First-principles data

Crystal & Symmetry & System & Theory & Remark & top zone-centre optical mode [cm⁻¹] \\
\hline
Mg2CuAlSe4 & I-42m & -1.5% biaxial strain in the (100) plane & HSE06 & without LO-TO splitting & 359 \\